We ran r2SCAN on orthorhombic magnesium aluminum sulfide MgAl4S7 in Pmn21 (remark: signs depend on the cell's orientation) and found that its second-order non-linear optical coefficient d31 is 4.52 pm/V, its second-order non-linear optical coefficient d32 is 1.47 pm/V and its second-order non-linear optical coefficient d33 is 0.44 pm/V.

When orthorhombic Ge2ON2 in Cmc21 is calculated with r2SCAN (remark: signs depend on the cell's orientation), the second-order non-linear optical coefficient d33 is -5.62 pm/V, the second-order non-linear optical coefficient d31 is 2.56 pm/V and the second-order non-linear optical coefficient d32 is 1.78 pm/V.

When orthorhombic lithium tantalum oxide Li3TaO4 in Pmn21 is calculated with r2SCAN (remark: signs depend on the cell's orientation), the second-order non-linear optical coefficient d31 is -0.85 pm/V, the second-order non-linear optical coefficient d32 is -0.83 pm/V and the second-order non-linear optical coefficient d33 is 0.35 pm/V.

When tetragonal magnesium cadmium tin phosphide MgCdSn2P4 in I-4 is calculated with r2SCAN (remark: signs depend on the cell's orientation), the second-order non-linear optical coefficient d14 is 76.9 pm/V and the second-order non-linear optical coefficient d31 is 1.15 pm/V.

When rhombohedral HgAsP in R3m is calculated with r2SCAN (remark: signs depend on the cell's orientation), the second-order non-linear optical coefficient d22 is -63.4 pm/V, the second-order non-linear optical coefficient d31 is 38.3 pm/V and the second-order non-linear optical coefficient d33 is 37.8 pm/V.

We ran r2SCAN on trigonal W2TeSe3 in P3m1 (remark: signs depend on the cell's orientation) and found that its second-order non-linear optical coefficient d33 is 25.2 pm/V, its second-order non-linear optical coefficient d22 is -13.9 pm/V and its second-order non-linear optical coefficient d31 is 4.99 pm/V.

When orthorhombic SrSi6N8 in Imm2 is calculated with r2SCAN (remark: signs depend on the cell's orientation), the second-order non-linear optical coefficient d33 is -4.23 pm/V, the second-order non-linear optical coefficient d32 is 1.08 pm/V and the second-order non-linear optical coefficient d31 is 0.50 pm/V.

When orthorhombic LiSi2N3 in Cmc21 is calculated with r2SCAN (remark: signs depend on the cell's orientation), the second-order non-linear optical coefficient d31 is 1.36 pm/V, the second-order non-linear optical coefficient d32 is 0.56 pm/V and the second-order non-linear optical coefficient d33 is -0.30 pm/V.

When tetragonal sodium lead oxide Na6PbO5 in I4mm is calculated with r2SCAN (remark: signs depend on the cell's orientation), the second-order non-linear optical coefficient d33 is 4.37 pm/V and the second-order non-linear optical coefficient d31 is 1.55 pm/V.

When tetragonal SnBe2GeAs4 in I-4 is calculated with r2SCAN (remark: signs depend on the cell's orientation), the second-order non-linear optical coefficient d14 is 52.6 pm/V and the second-order non-linear optical coefficient d31 is -9.15 pm/V.

We ran r2SCAN on cubic GeAs4S8 in F-43m (remark: signs depend on the cell's orientation) and found that its second-order non-linear optical coefficient d14 is -18.9 pm/V.

We ran r2SCAN on trigonal BaB12H12 in P31c (remark: signs depend on the cell's orientation) and found that its second-order non-linear optical coefficient d33 is 4.21 pm/V, its second-order non-linear optical coefficient d31 is -2.08 pm/V and its second-order non-linear optical coefficient d11 is 0.08 pm/V.

When Ca2Ge7O16 in P-4b2 is calculated with r2SCAN (remark: signs depend on the cell's orientation), the second-order non-linear optical coefficient d31 is -0.29 pm/V.

When triclinic GaPO3Se in P1 is calculated with r2SCAN (remark: signs depend on the cell's orientation), the second-order non-linear optical coefficient d13 is 3.78 pm/V, the second-order non-linear optical coefficient d33 is -2.56 pm/V, the second-order non-linear optical coefficient d12 is -1.82 pm/V, the second-order non-linear optical coefficient d14 is 1.31 pm/V, the second-order non-linear optical coefficient d11 is -1.17 pm/V and the second-order non-linear optical coefficient d16 is 0.65 pm/V.

We ran r2SCAN on triclinic Al2BaSiS6 in P1 (remark: signs depend on the cell's orientation) and found that its second-order non-linear optical coefficient d31 is -2.89 pm/V, its second-order non-linear optical coefficient d13 is -1.72 pm/V, its second-order non-linear optical coefficient d14 is -1.67 pm/V and its second-order non-linear optical coefficient d32 is 1.38 pm/V.

When orthorhombic strontium silver tin sulfide SrAg2SnS4 in I222 is calculated with r2SCAN (remark: signs depend on the cell's orientation), the second-order non-linear optical coefficient d14 is 5.37 pm/V.

We ran r2SCAN on cubic calcium magnesium nickel hydride CaMgNiH4 in P213 (remark: signs depend on the cell's orientation) and found that its second-order non-linear optical coefficient d14 is 20.4 pm/V.

We ran r2SCAN on monoclinic YKP4O12 in P21 (remark: signs depend on the cell's orientation) and found that its second-order non-linear optical coefficient d22 is -0.27 pm/V, its second-order non-linear optical coefficient d23 is 0.25 pm/V, its second-order non-linear optical coefficient d16 is 0.10 pm/V and its second-order non-linear optical coefficient d14 is -0.09 pm/V.

When orthorhombic strontium calcium phosphide Sr2CaP2 in Cmc21 is calculated with r2SCAN (remark: signs depend on the cell's orientation), the second-order non-linear optical coefficient d33 is 6.45 pm/V, the second-order non-linear optical coefficient d32 is -6.06 pm/V and the second-order non-linear optical coefficient d31 is -2.49 pm/V.

We ran r2SCAN on hexagonal Bi3TeO9B in P63 (remark: signs depend on the cell's orientation) and found that its second-order non-linear optical coefficient d33 is -6.91 pm/V and its second-order non-linear optical coefficient d31 is -1.57 pm/V.

We ran r2SCAN on ferrielectric InCuP2S6 (remark: signs depend on the cell's orientation) and found that its second-order non-linear optical coefficient d33 is -8.27 pm/V, its second-order non-linear optical coefficient d32 is -3.37 pm/V, its second-order non-linear optical coefficient d31 is -2.98 pm/V, its second-order non-linear optical coefficient d12 is -1.50 pm/V, its second-order non-linear optical coefficient d11 is 0.84 pm/V and its second-order non-linear optical coefficient d13 is -0.49 pm/V.

We ran r2SCAN on orthorhombic barium gallium oxide BaGa2O4 in Ama2 (remark: signs depend on the cell's orientation) and found that its second-order non-linear optical coefficient d33 is -2.27 pm/V, its second-order non-linear optical coefficient d32 is 1.75 pm/V and its second-order non-linear optical coefficient d31 is 0.76 pm/V.

We ran r2SCAN on tetragonal silver gallium aluminum selenide Ag3Ga2AlSe6 in I-4 (remark: signs depend on the cell's orientation) and found that its second-order non-linear optical coefficient d14 is -32.6 pm/V and its second-order non-linear optical coefficient d31 is 5.95 pm/V.

When triclinic AlInCu2SeS3 in P1 is calculated with r2SCAN (remark: signs depend on the cell's orientation), the second-order non-linear optical coefficient d11 is -2.72 pm/V, the second-order non-linear optical coefficient d14 is 1.44 pm/V, the second-order non-linear optical coefficient d13 is -1.37 pm/V and the second-order non-linear optical coefficient d12 is -0.28 pm/V.